SnZrN2 [Ima2] | PET-MAD-S 1.6 (machine-learned potential) | formation enthalpy: -0.83 eV atom⁻¹